| Compound | Symmetry | Method | Volume [Å³/atom] |
|---|---|---|---|
| CrMoGe4 | No. 22 | DFT (PBEsol) | 14.3 |
| Cu5O4F | No. 4 | DFT (r2SCAN) | 11.1 |
| Zn2VHf | No. 129 | DFT (r2SCAN) | 15.8 |
| Ni5B3 | No. 62 | DFT (r2SCAN) | 8.7 |
| MnCuYO4 | No. 10 | r2SCAN+U | 12.3 |
| FeCs3I3Br2F | No. 7 | r2SCAN+U | 41.0 |
| GaTi3O | No. 63 | DFT (r2SCAN) | 13.4 |
| MnBa2Si2O7I | No. 100 | hybrid DFT (HSE06) | 16.0 |
| Zn2KPo2 | No. 2 | DFT (r2SCAN) | 33.2 |
| CoFe3Y2Si4 | No. 115 | DFT (r2SCAN) | 15.1 |
| Pb3CdTeSe3 | Pm-3m | r2SCAN+rVV10 | 29.1 |
| CrNbO5 | P4/nmm | r2SCAN+U+rVV10 | 13.0 |
| MnFe2F8 | Cmmm | r2SCAN+U | 13.5 |
| Mo5Si2 | No. 2 | DFT (r2SCAN) | 14.5 |
| Fe3VN4 | P-43m | DFT (PBEsol) | 9.4 |
| WZrBaN4 | No. 12 | DFT (r2SCAN) | 16.9 |